* As₅In₇Sb₂ (space group Immm, no. 71), neutral arsenic self-interstitial, 28-atom cell: PBEsol electronic DOS in a window of about ±0.4 eV centered on the Fermi energy 0.400 states/eV per atom
* Ag₃Au₂ (space group I4/mmm, no. 139), cadmium-on-silver substitution (next to 8 Ag and 4 Au), 1 in 15: HSE06 electronic DOS in a window of about ±0.4 eV centered on the Fermi energy 0.220 states/eV per atom
* CuPd₂Pt₆ (space group P-6m2, no. 187): MN12-L electronic DOS in a window of about ±0.4 eV centered on the Fermi energy 1.144 states/eV per atom
* HgSb₂ (space group P-3m1, no. 164), neutral oxygen interstitial, 27-atom cell: PBEsol electronic DOS in a window of about ±0.4 eV centered on the Fermi energy 0.345 states/eV per atom
* Cr₃NbTa₃ (space group P-6m2, no. 187): MS-B86bl electronic DOS in a window of about ±0.4 eV centered on the Fermi energy 0.858 states/eV per atom
* IrLa₆Te₂ (space group P31m, no. 157): r2SCAN+SOC electronic DOS in a window of about ±0.4 eV centered on the Fermi energy 0.990 states/eV per atom
* LaZn5Ga7 (space group C2): LDA (remark: doubtful) electronic DOS in a window of about ±0.4 eV centered on the Fermi energy 0.363 states/eV per atom
* Ba2Cu4GeSb3 (space group C222), As substituting for Sb (4-fold site), 1 in 9: HSE06 electronic DOS in a window of about ±0.4 eV centered on the Fermi energy 0.288 states/eV per atom
* Ga₄Ir₃Pt (space group P4/mmm, no. 123), mercury-on-gallium substitution (14-fold site), 1 in 16: PBEsol electronic DOS in a window of about ±0.4 eV centered on the Fermi energy 0.282 states/eV per atom
* AuCuMg₄Rh₂ (space group R-3m, no. 166), neutral rhodium antisite on the copper site, 32-atom cell: WC electronic DOS in a window of about ±0.4 eV centered on the Fermi energy 0.335 states/eV per atom
* tantalum disulfide (space group R-3m, no. 166), gallium-on-tantalum substitution, 1 in 8: LDA electronic DOS in a window of about ±0.4 eV centered on the Fermi energy 0.426 states/eV per atom
* WPd12Sn3 (space group P4/mmm), neutral W-on-Sn antisite (site 2 of 2), 32-atom cell: HSE06 electronic DOS in a window of about ±0.4 eV centered on the Fermi energy 0.554 states/eV per atom
* C₃GaNb₂Ti₂ (space group P6₃/mmc, no. 194): HSE06 electronic DOS in a window of about ±0.4 eV centered on the Fermi energy 0.363 states/eV per atom
* ordered MoP₁.₅As₀.₅ (space group Cm, no. 8): r²SCAN electronic DOS in a window of about ±0.4 eV centered on the Fermi energy 0.172 states/eV per atom
* GeIrNi₇Si₇ (space group Pm, no. 6), manganese-on-nickel substitution (site 3 of 7), 14.3% Mn: r2SCAN+rVV10 electronic DOS in a window of about ±0.4 eV centered on the Fermi energy 0.271 states/eV per atom
* BGaNi₃ (space group R-3m, no. 166): r2SCAN+rVV10 electronic DOS in a window of about ±0.4 eV centered on the Fermi energy 0.526 states/eV per atom
* MgScZn₃ (space group P2₁/m, no. 11), neutral zinc monovacancy (9-fold site), 40-atom cell: optPBE-vdW electronic DOS in a window of about ±0.4 eV centered on the Fermi energy 0.556 states/eV per atom
* Li₃MgRh₄Zn₄ (space group Cm, no. 8): HSE06 electronic DOS in a window of about ±0.4 eV centered on the Fermi energy 0.268 states/eV per atom
* In₃Mg₁₂Pd (space group P4/mmm, no. 123): LDA electronic DOS in a window of about ±0.4 eV centered on the Fermi energy 0.394 states/eV per atom
* ordered Hf₀.₇₅Zr₀.₂₅C (space group P4/mmm, no. 123), neutral hydrogen interstitial, 32-atom cell: PBEsol electronic DOS in a window of about ±0.4 eV centered on the Fermi energy 0.151 states/eV per atom
* HfVAl2 (space group P4/mmm): r²SCAN electronic DOS in a window of about ±0.4 eV centered on the Fermi energy 0.669 states/eV per atom
* titanium monosulfide (space group P6₃/mmc, no. 194): LDA electronic DOS in a window of about ±0.4 eV centered on the Fermi energy 0.646 states/eV per atom
* Bi₃Ga₃Sc₁₀ (space group P-62m, no. 189), neutral scandium self-interstitial, 32-atom cell: HSE06 electronic DOS in a window of about ±0.4 eV centered on the Fermi energy 0.632 states/eV per atom
* Al₅Ni₂Pt₂Ru (space group P4mm, no. 99), tin-on-aluminum substitution (site 2 of 5), 10% Sn: PBEsol electronic DOS in a window of about ±0.4 eV centered on the Fermi energy 0.393 states/eV per atom